First-principles data

r2SCAN predicts that Hf6Ge2B (space group P-62m) has an ε$_{2}$^inter(3 eV) of 9.4 and an ε$_{2}$^inter(5 eV) of 8.8. r2SCAN gives NiRh$_{4}$CuIn$_{2}$ (space group P4/mmm) an ε$_{2}$^inter(0.5 eV) of 44, an ε$_{2}$^inter(0.75 eV) of 47, an ε$_{2}$^inter(1 eV) of 35, an ε$_{2}$^inter(1.25 eV) of 35, an ε$_{2}$^inter(1.5 eV) of 29 and an ε$_{2}$^inter(2 eV) of 21.